crystal & space group & theory & result \\
\hline
CeOs4P12 & Im-3 & r²SCAN & absolute value of the spin moment μS at the Ce site (SOC included) 0.47 μ_B \\
Ga3IrSr2 & P63/mmc, no. 194 & r²SCAN & ε2^inter(0.5 eV) 43; ε2^inter(0.75 eV) 29; ε2^inter(1 eV) 27; ε2^inter(1.25 eV) 23; ε2^inter(1.5 eV) 17; ε2^inter(2 eV) 17 \\